ωB97M-V//ωB97X-D3(BJ) gives the unimolecular gas-phase decomposition of Mo(CO)3(PF3) to Mo(CO)2(PF3) + CO (remark: not checked against measurements) a bond dissociation energy (BDE) at 0 K of 1.46 eV.
PBEsol ΔSCF on r²SCAN+rVV10 geometries predicts that a surface Ti atom (bonded to 8 Si, and to F of the adsorbate; 0.1 Å above the adsorbate-free surface's top heavy atom; one of 4 alike) beside reacted MoF6 (split into F4Mo (on Si and Ti) and 2 × F (on Ti)) on clean (001) face of TiSi2 in the C54 structure (coverage 0.64 per nm²) (remark: its lab check passed, but had no case like this; the thin slab distorts; the surface is metastable, as it has a lower form; other products may be lower) has a ΔEB(Ti 2p3/2) relative to the substrate line of 0.87 eV.
PBE0-D3(BJ)//ωB97X-D3(BJ) gives the gas-phase dissociative ionization e⁻ + Al(acac) → Al⁺ + acac + 2 e⁻ (acac: acetylacetonato) (remark: not checked against measurements) a thermochemical threshold at 0 K of 11.13 eV.
PBEsol ΔSCF on r²SCAN+rVV10 geometries predicts that a Cl atom (bonded to Si of the surface) of reacted MoOCl4 (split into Cl3MoO (on O) and Cl (on Si)) on amorphous SiO2 with 4.1 F atoms/nm² (coverage 0.69 per nm²) (remark: not checked against measurements; one small patch, and a learned potential made the glass; the surface is metastable, as it has a lower form; other products may be lower) has a ΔEB(Cl 2p3/2) relative to Mo-bonded Cl in MoOCl4 gas of 0.15 eV.
B2GP-PLYP-D3(BJ)//ωB97X-D3(BJ) gives the gas-phase dissociative electron attachment e⁻ + SiF3(OEt) → SiF2(OEt)⁻ + F (remark: not checked against measurements) a thermochemical threshold at 0 K of 5.04 eV.
rev-vdW-DF2//r²SCAN+rVV10 gives the reaction NH3(g) + CH3* → NH2* + CH4(g) (exchange with a surface group; the molecule's H atom bonds to the surface group's C atom, and the rest of the molecule stays on the surface) at a surface Ga atom on H/GaN(0001) (adsorbed H outside the reacting site, 1 Mg atom in the nearest like top-layer site not bonded to it) (H on three top atoms in four, a neighbouring Ga bears H, 1.05 nm² cell) (remark: not checked against measurements; other bonds change too; the surface rearranged as it relaxed) a reaction barrier referenced to the starting point of the path of 1.40 eV, an apparent barrier referenced to separated reactants of -0.12 eV and an Eb,rev referenced to the adsorbed products of 0.53 eV.
scalar-relativistic CCSD(T) predicts that a free pair of neutral magnesium and cesium atoms (lowest electronic state found, classical scattering by the repulsive part of the potential, by centre-of-mass energy) (remark: not checked against measurements) has a momentum-transport cross section for collisions at 100 eV of 4.36 Å², a momentum-transport cross section for collisions at 300 eV of 2.41 Å², a momentum-transport cross section for collisions at 1000 eV of 1.20 Å² and a momentum-transport cross section for collisions at 3000 eV of 0.558 Å².
LAK on r²SCAN geometries predicts that an O atom (bonded to 1 Ga and 2 Zn; 3.51 Å from the defect) at interstitial H (charge -1; as a hydroxyl; nearest metals Ga at 2.4 Å, In at 2.6 Å, Zn at 2.9 Å, Ga at 3.1 Å and Ga at 3.3 Å) in amorphous In-Ga-Zn-O (In:Ga:Zn = 1:1:2) (remark: such values missed their lab check; a learned potential made the glass; metals trap two of the electrons, and in HSE06 such forms are almost never as stable as charge +1; includes a lasting rearrangement of the glass) has a ¹⁷O quadrupolar coupling constant C_Q of 3.80 MHz.
rev-vdW-DF2 gives HCOOH* → HCO* + OH* on Ru(10-15) (remark: not checked against measurements) a reaction energy for separately adsorbed reactants and products of -1.05 eV.
transition-state theory with Eckart tunneling on CCSD(T)//ωB97X-D3(BJ) gives the gas-phase formation of SiCl2(CH3)2 and CH4 from SiCl(CH3)3 and HCl by protonolysis (remark: the same calculation in ωB97M-V missed its lab check on rates) a log₁₀ of the rate coefficient in cm³ molecule⁻¹ s⁻¹ at 100 °C in the high-pressure limit of -36.7, a log₁₀ of the rate coefficient in cm³ molecule⁻¹ s⁻¹ at 200 °C in the high-pressure limit of -31.8, a log₁₀ of the rate coefficient in cm³ molecule⁻¹ s⁻¹ at 300 °C in the high-pressure limit of -28.6 and a log₁₀ of the rate coefficient in cm³ molecule⁻¹ s⁻¹ at 400 °C in the high-pressure limit of -26.3.
r²SCAN on r²SCAN+rVV10 geometries predicts that a C atom (in C2H5S; bonded to 3 H and C) of reacted EtSH (split into C2H5S (on Hf) and H (on O)) on bare monoclinic HfO2(001) (coverage 0.95 per nm²) (remark: the surface is metastable, as it has a lower form; other products may be lower) has a ground-state QTAIM charge of C of 0.09 e, a net Bader charge of the core-ionized carbon atom, core-hole charge included of -1.09 e and an adsorbate's uptake of Bader electrons in response to core ionisation (overstates the charge transfer) of 0.15.
PBEsol on r²SCAN geometries gives an Rh atom occupying an Ru site in amorphous Ru72B28 (mean over sites) (remark: not checked against measurements; a learned potential made the glass) a substitution energy relative to bulk Rh and bulk Ru of -0.15 eV.